DFT results

gas-phase SnCl(OH)₃ fragmentation yielding SnCl(OH)₂ and OH
functional: B2GP-PLYP-D3(BJ)//ωB97X-D3(BJ)
remark: not checked against measurements
dissociation energy at 0 K: 3.67 eV

gas-phase ZnH(SiH₃) fragmentation yielding ZnH and SiH₃
functional: PBE0-D3(BJ)//ωB97X-D3(BJ)
remark: not checked against measurements
dissociation energy at 0 K: 2.84 eV